Calculated properties

[DFT-r2SCAN] ordered Sr0.5Ca0.5Be2N2 (space group P-3m1, #164): crystallographic density D_x = 3.79 g/cm^3, decomposition energy (negative if stable) = 193 meV atom⁻¹, energy of cohesion = 4.88 eV atom⁻¹
[DFT-r2SCAN] YNiRuGe2 (space group I-4m2, #119): crystallographic density D_x = 7.84 g/cm^3, decomposition energy (negative if stable) = 26 meV atom⁻¹, energy of cohesion = 5.25 eV atom⁻¹, D(E_F) = 0.45 per eV per atom
[r2SCAN+rVV10] KAlSb4 (space group Pnma, #62): crystallographic density D_x = 4.66 g/cm^3, decomposition energy (negative if stable) = -20 meV atom⁻¹, energy of cohesion = 2.95 eV atom⁻¹
[r2SCAN+rVV10] Zn3BeO4 (space group I-42m, #121): crystallographic density D_x = 5.44 g/cm^3, decomposition energy (negative if stable) = 35 meV atom⁻¹, energy of cohesion = 4.49 eV atom⁻¹
[DFT-r2SCAN] SrIn2O4 (space group Fd-3m): crystallographic density D_x = 5.96 g/cm^3, decomposition energy (negative if stable) = 60 meV atom⁻¹, energy of cohesion = 4.75 eV atom⁻¹
[DFT-r2SCAN] AgCr7N16 (space group Amm2, #38): crystallographic density D_x = 5.45 g/cm^3, decomposition energy (negative if stable) = 470 meV atom⁻¹, energy of cohesion = 4.37 eV atom⁻¹, D(E_F) = 0.35 per eV per atom
[DFT-r2SCAN] CsCl-type CaPd (space group Pm-3m): crystallographic density D_x = 5.65 g/cm^3, decomposition energy (negative if stable) = 11 meV atom⁻¹, energy of cohesion = 3.75 eV atom⁻¹, D(E_F) = 0.33 per eV per atom
[DFT-HSE06] Sn5Te6 (space group C2/m, #12): crystallographic density D_x = 6.29 g/cm^3, decomposition energy (negative if stable) = 26 meV atom⁻¹